* Si0.5Ge0.5(100)-(2×1), with one H on each dimer atom, etch step (*GeH)(*Si)2SiF + HF(g) → (*GeH)(*Si)SiF2 + *SiH (HF breaking the Si-Si back bond), at the Si that starts bonded to F at 1.62, Si at 2.35, Si at 2.36 and Ge at 2.46 Å, whose 2.36 Å bond breaks, 1.22 nm² cell: r2SCAN+rVV10 (remark: one random arrangement of the alloy) zero-point contribution to the activation barrier measured from the adsorbed reactant -0.15 eV, zero-point energy correction to the TS energy with respect to the isolated reactants -0.08 eV, ΔE$_{ZPE}$ of adsorption into the pre-reaction state 0.07 eV, ΔE$_{ZPE}$ for forming the product from the separated reactants 0.03 eV
* amorphous SiO$_2$ surface bearing 4.1 Si-CH$_3$ groups per square nanometer, etch step (*O)3Si(CH3) + HF(g) + H2O(g) → (*O)3SiF + CH4(g) + H2O(g) (HF replacing CH3, with H2O as the proton's relay), reaction site: Si, initial bonds to O: 1.61, 1.64 and 1.66 Å, to C: 1.84 Å, bond broken: 1.84 Å, cell area: 1.45 nm²: r2SCAN+rVV10 (remark: one patch of a glass that a learned potential made; one site of one small amorphous model) zero-point contribution to the activation barrier measured from the adsorbed reactant -0.08 eV, zero-point energy correction to the TS energy with respect to the isolated reactants 0.11 eV, zero-point correction ΔE$_{ZPE}$ to the adsorption energy of the co-adsorbed reactant pair 0.18 eV